Calculated properties

Pd8Sn3 [#12] was studied in r2SCAN meta-GGA, where its ΔH_f equals -0.48 eV/atom.
MoCoGe [Pnma] was studied in GGA-PBEsol, where its ΔH_f equals -0.22 eV/atom.
Within r2SCAN meta-GGA, In2SnGeGa2Te6 [Amm2] is found to have a ΔH_f of -0.22 eV/atom.
Sr3MgPd3 [#63] was studied in GGA-PBEsol, where its ΔH_f equals -0.56 eV/atom.
Within rVV10, MnPt3O8 [#166] (remark: not the ground state) is found to have a ΔH_f of -0.90 eV/atom.
Within vdW-DF-C09, LaIrAuGa2 [#129] (remark: doubtful: it includes the strain energy of another functional's geometry) is found to have a ΔH_f of -0.65 eV/atom.
Within HSE06 hybrid DFT, Ca6NiAs2 [P-62m] (remark: doubtful: it includes the strain energy of another functional's geometry) is found to have a ΔH_f of -0.66 eV/atom.
FeNiCu2 [#99] was studied in PET-OMat-S (machine-learned potential), where its ΔH_f equals 0.03 eV/atom.
Within SOGGA, HfTi3Al2 [P-3m1] is found to have a ΔH_f of -0.31 eV/atom.
Within r2SCAN meta-GGA, TlInZrBr6 [#146] (remark: doubtful: it includes the strain energy of another functional's geometry) is found to have a ΔH_f of -1.45 eV/atom.
Within rVV10, AgCuS6 [#12] is found to have a ΔH_f of -0.12 eV/atom.
Ir4Sb4Te3S [R3] was studied in r2SCAN meta-GGA, where its ΔH_f equals -0.48 eV/atom.
MnPd5 [#12] was studied in r²SCAN+rVV10 (remark: not the ground state), where its ΔH_f equals -0.26 eV/atom.
Within HSE06 hybrid DFT, Hf3O [#182] (remark: doubtful: it includes the strain energy of another functional's geometry) is found to have a ΔH_f of -1.38 eV/atom.
Within HSE06 hybrid DFT, Sc6Te3SeS2 [#12] (remark: doubtful: it includes the strain energy of another functional's geometry) is found to have a ΔH_f of -1.63 eV/atom.
YbAgGe [#189] was studied in GGA-PBEsol, where its ΔH_f equals -0.56 eV/atom.